- N-on-O substitutional defect near the amorphous Al2O3/amorphous InGaZnO4 heterointerface, within non-crystalline InGaZnO4, 2.5 Å from interface no. 1: HSE (remark: one site in one model; the glass itself may hold the carrier; a nearby site is lower; a lower state of another sort isn't counted; includes a wider rearrangement of the stack; this method missed its lab check) transition level above valence band of amorphous InGaZnO4 (+2/+1) 1.85 eV
- O vacancy with added N near the amorphous SiO2/amorphous InGaZnO4 interface (model 2), within non-crystalline SiO2, 0.5 Å from interface no. 2: HISS (remark: one site in one model; a metastable level in HSE06; the same calculation in HSE06 missed its lab check) transition level above valence band of amorphous InGaZnO4 (+2/+1) 2.52 eV, transition level above valence band of amorphous InGaZnO4 (+1/0) 2.10 eV